Simulation summary

formula & symmetry & system & method & remark & result \\
\hline
isolated Ag(ads) at step B (triangular microfacet) of Pd(111) & - & - & PBEsol & the program warned about an electronic state & nearest-neighbour distance to Pd at the foot of the step 2.68 angstrom; q_Bader at the step foot 0.14 e; absolute value of the Hirshfeld magnetic moment at the step's foot 0.00 μB \\
MgZnO2 (Pmc21) with Cl on 6.25% of the O sites (2.6×10²¹ cm⁻³) & - & ordered alloy, periodic array of neutral dopants, site beside 2 Mg and 2 Zn, at the undoped r2SCAN lattice, site symmetry m & r2SCAN & not checked against measurements; another form is close in energy, and other methods may prefer it & relaxed-cell strain along a 1.500 %; lattice strain along b if the cell were freed 1.758 %; lattice strain Δc/c₀ at zero stress 1.420 %; relative change in lattice parameter per unit dopant concentration 5.89 Å³; calculated change in Eg due only to the lattice strain from the dopants -0.148 eV \\
Si(110), with one H on each top Si atom, then modified (added H: 3.2 per nm²) & - & recoil ejection of SiH3 from the surface, kick along the outward normal to the group SiH3 as a whole, which has 1 Si-Si bond to the surface and whose Si lies 0.91 Å below the highest atom, 1.25 nm² cell at 0 K, one trajectory after a recoil of 4.1 eV & r2SCAN molecular dynamics & - & greatest atomic displacement in the substrate at the instant the recoiling SiH₃ escapes 0.44 angstrom \\
Pb2ZrTiO6 & R3m & Pd on Ti's site & r2SCAN with HSE06 band edges & a charge may not be stable & ZPL energy for hole capture by the -1 charge state 2.02 eV; reorganisation energy λ for hole capture by a centre of charge -1 1.05 eV; average vibrational quantum for hole capture by a center of charge -1 61 meV; crossing-point barrier for nonradiative multiphonon hole capture by the center in charge state -1 0.22 eV; photoluminescence linewidth at room temperature for recombination of a valence-band hole with the defect in charge state -1 0.66 eV \\